We ran r2SCAN on HSE06 geometries on the F_i–Zn_In center in bixbyite indium oxide (charge -1, spin 1/2, on the In site with 6 O at a mean 2.18 Å, about C1 symmetry, nucleus: In with 1 F at 2.15 Å and 6 O at 2.15 to 2.28 Å, 2.2 Å from the atom with the most spin) and found that its CQ(¹¹⁵In) is -95.3 MHz and its integrated spin magnetization in the atom's Voronoi volume is -0.004 electrons.